Computed values

Compound, Space group, Case, Functional, Lattice constant a [Å], Lattice constant b [Å], Lattice constant c [Å], Density [g/cm³], Mean distance to the nearest neighbour [Å], Shortest distance from Si to its first shell of neighbours [Å]
orthorhombic TiPdSi₂, #26, -2% biaxial strain in the (010) plane, DFT (PBE), 3.673, 10.53, 6.097, 5.926, 2.478, 2.407